{"formula": "Br2FNd", "sg": "R3m", "xc": "r2SCAN+rVV10", "me* in the ab plane [m_e]": 0.71, "effective electron mass in the c direction [m_e]": 2.9}
{"formula": "NaYbP2O7", "sg": "P21/c", "xc": "DFT-r2SCAN", "⟨V_Bader⟩(Na) [Å3]": 8.9, "⟨V_Bader⟩(Yb) [Å3]": 12.5, "⟨V_Bader⟩(P) [Å3]": 2.8, "⟨V_Bader⟩(O) [Å3]": 16.7}
{"formula": "C13H14ClNO7S", "sg": "P-1", "xc": "r2SCAN+rVV10", "hull distance [meV atom⁻¹]": 280, "E_coh per atom [eV/atom]": 4.76, "ρ_calc [g cm⁻³]": 1.61}
{"formula": "Au5Sr", "sg": "R32", "xc": "DFT-r2SCAN", "Au 5d orbital occupancy per atom": 9.8, "band center ε_5d − EF of occupied Au states [eV]": -4.04}
{"formula": "O5Sb5Tb9", "sg": "P4/n", "case": "121Sb Mössbauer effect", "xc": "DFT-r2SCAN", "average Mössbauer isomer shift (IS) referenced to InSb [mm/s]": 1.66}
{"formula": "LiTlZn2O4", "sg": "I-42m", "xc": "DFT-r2SCAN", "energy separation ΔE to the next valence band [eV]": 0.00}
{"formula": "DyNiSn", "sg": "P-62m", "xc": "DFT-r2SCAN", "(ρλ)_max (worst transport axis) [×10⁻¹⁶ Ω m²]": 38.4}
{"formula": "CrCu2RbS4", "sg": "Ama2", "xc": "DFT-r2SCAN", "minimum Cr–S interatomic distance [angstrom]": 2.13, "minimum Cu–S interatomic distance [angstrom]": 2.27, "minimum Rb–S interatomic distance [angstrom]": 3.40}
{"formula": "AuBaBiSr", "sg": "F-43m", "xc": "r2SCAN shifted to the HSE06 gap + SOC", "RI (long-wavelength limit)": 4.67, "high-frequency relative permittivity": 21.8, "refractive index n (λ = 589 nm)": 3.33, "threshold energy for direct absorption of 1 per micrometer [eV]": 0.81, "calculated absorption onset energy minus bandgap [eV]": 0.28, "threshold energy for direct absorption of 10 per micrometer [eV]": 0.97}
{"formula": "Tb4SiBr6", "sg": "Pbam", "xc": "r2SCAN+rVV10", "imaginary part of the interband dielectric function at 0.5 eV": 0.11, "imaginary part of the interband dielectric function at 0.75 eV": 0.98, "imaginary part of the interband dielectric function at 1 eV": 1.4, "imaginary part of the interband dielectric function at 1.25 eV": 0.34, "imaginary part of the interband dielectric function at 1.5 eV": 0.27, "imaginary part of the interband dielectric function at 2 eV": 3.2}
{"formula": "Ca2O6SbY", "sg": "Pc", "xc": "DFT-r2SCAN", "hole eff. mass (14° from ab-plane normal) [m_e]": 3.2, "effective mass of holes in the b direction [m_e]": 6.8, "mh* (14° from a) [m_e]": 7.3}
{"formula": "K3Tl2O4", "sg": "C2/c", "xc": "DFT-r2SCAN", "imaginary part of the interband dielectric function at 3 eV": 1.8, "imaginary part of the interband dielectric function at 5 eV": 2.0}
{"formula": "At3Na7O2", "sg": "I4/mmm", "xc": "r2SCAN + SOC", "spin-orbit-induced spin splitting in the valence band [meV]": 0.00, "α (VB spin splitting) [eV Å]": 0.00, "energy separation of the spin-split conduction bands [meV]": 0.00, "CB spin-splitting coefficient α [eV Å]": 0.00}
{"formula": "As2LaRh5", "sg": "Immm", "xc": "DFT-r2SCAN", "free-carrier plasma energy without interband screening [eV]": 3.54, "lowest bare plasma energy over all polarisations [eV]": 2.90, "energy of the lowest plasmon mode [eV]": 14.70, "localized surface plasmon resonance quality factor −ε1/ε2 at 633 nm": 0.05, "solar energy absorption of an opaque layer [%]": 41, "T_vis of a 10 nm film [%]": 20}
{"formula": "2H-BaNiO3", "sg": "P6_3/mmc", "xc": "r2SCAN+U", "⟨V_Bader⟩(Ba) [Å3]": 22.5, "⟨V_Bader⟩(Ni) [Å3]": 6.5, "⟨V_Bader⟩(O) [Å3]": 12.3}
{"formula": "AlBaMg2Pt", "sg": "P4/mmm", "xc": "DFT-r2SCAN", "⟨V_Bader⟩(Ba) [Å3]": 31.8, "⟨V_Bader⟩(Mg) [Å3]": 10.3, "⟨V_Bader⟩(Pt) [Å3]": 58.2, "⟨V_Bader⟩(Al) [Å3]": 17.2}
{"formula": "La2Y2Ge2N", "sg": "I4/mmm", "xc": "DFT-r2SCAN", "principal component of the electric field gradient at the lanthanum site [×10²¹ V/m²]": -4.66, "La quadrupolar asymmetry parameter ηQ": 0.00, "modulus of the lanthanum nuclear quadrupole coupling e²Qq/h [MHz]": 23.2, "highest ν_NQR(La) [MHz]": 4.97, "principal component of the electric field gradient at the yttrium site [×10²¹ V/m²]": -19.6, "Y quadrupolar asymmetry parameter ηQ": 0.13}
{"formula": "Nb2Rh4Zn3", "sg": "C2/m", "xc": "DFT-r2SCAN", "formation enthalpy [eV/atom]": -0.50}
{"formula": "MoCrCo2", "sg": "P4/mmm", "xc": "DFT-r2SCAN", "magnetic moment at the Mo site [μ_B]": -0.42, "magnetic moment at the Cr site [μ_B]": 1.86}
{"formula": "CoIr2Mo", "sg": "Amm2", "xc": "DFT-r2SCAN", "magnetic moment [μB per atom]": 0.00}
{"formula": "Ag3Bi2K2Rb", "sg": "R-3m", "xc": "r2SCAN+rVV10", "hull distance [meV atom⁻¹]": 0.0, "E_coh per atom [eV/atom]": 2.48, "ρ_calc [g cm⁻³]": 5.92, "ΔEf with SOC [eV/atom]": -0.310}
{"formula": "Mg8Pd2Rh", "sg": "Immm", "xc": "DFT-r2SCAN", "wavelength of the reflectance dip [nm]": 480, "reflectance R(λ_dip) [%]": 53}
{"formula": "BaPtAgSb2", "sg": "P4/nmm", "xc": "r2SCAN+rVV10", "minimum Pt–Sb interatomic distance [angstrom]": 2.67, "minimum Ag–Sb interatomic distance [angstrom]": 2.87, "minimum Ba–Sb interatomic distance [angstrom]": 3.60}
{"formula": "LaMn4Sn6", "sg": "I-42m", "xc": "DFT-r2SCAN", "principal component of the electric field gradient at the lanthanum site [×10²¹ V/m²]": 6.03, "La quadrupolar asymmetry parameter ηQ": 0.27, "modulus of the lanthanum nuclear quadrupole coupling e²Qq/h [MHz]": 30.1, "highest ν_NQR(La) [MHz]": 6.39, "principal component of the electric field gradient at the manganese site [×10²¹ V/m²]": -5.19, "Mn quadrupolar asymmetry parameter ηQ": 0.81}
{"formula": "Cr2Ir3Zn", "sg": "P4/mmm", "xc": "DFT-r2SCAN", "magnetic moment [μB per atom]": 0.00}
{"formula": "CsAgVBr6", "sg": "C2", "xc": "r2SCAN+U+rVV10 shifted to the HSE06 gap", "calculated absorption onset energy minus bandgap [eV]": 0.14, "threshold energy for direct absorption of 10 per micrometer [eV]": 1.72, "theoretical maximum power conversion efficiency of a 0.5 μm thick solar cell from direct absorption [%]": 26.9}
{"formula": "CsI3KLi", "sg": "Cmcm", "xc": "r2SCAN+rVV10", "me* (DOS) [m_e]": 0.35, "effective density of states in the conduction band at room temperature [cm^-3]": 5.1e+18, "energy separation between the two lowest conduction bands [eV]": 0.45, "mh* [m_e]": 2.6, "hole density-of-states effective mass [m_e]": 3.3, "effective valence band density of states (300 K) [cm^-3]": 1.5e+20}
{"formula": "Ag3F7Pd", "sg": "Cm", "xc": "r2SCAN shifted to the HSE06 gap", "calculated absorption onset energy minus bandgap [eV]": 0.02, "threshold energy for direct absorption of 10 per micrometer [eV]": 1.93, "theoretical maximum power conversion efficiency of a 0.5 μm thick solar cell from direct absorption [%]": 26.7}
{"formula": "CoMoTa2", "sg": "Fm-3m", "xc": "DFT-r2SCAN", "mean Bader effective charge QB of Ta [e]": 0.79, "mean Bader effective charge QB of Mo [e]": -0.86, "mean Bader effective charge QB of Co [e]": -0.72}
{"formula": "Br6InTiV", "sg": "C2", "xc": "r2SCAN+U+rVV10", "me* (DOS) [m_e]": 6.9, "effective density of states in the conduction band at room temperature [cm^-3]": 4.6e+20, "splitting between the lowest CB and the next like-spin CB [eV]": 0.01, "exchange splitting between the conduction band minima of the two spin channels [eV]": 0.72, "mh* [m_e]": 2.4, "hole density-of-states effective mass [m_e]": 1.5}
{"formula": "Ba3O5Sc2Se", "sg": "P4/mmm", "xc": "DFT-r2SCAN", "hole eff. mass (ab plane) [m_e]": 0.80}
{"formula": "C7H13N3", "sg": "P-1", "xc": "r2SCAN+rVV10", "C44 [GPa]": 6.2, "C55 [GPa]": 9.2, "C66 [GPa]": 5.8, "C14 [GPa]": 1.8, "C15 [GPa]": -5.6, "C16 [GPa]": -2.1}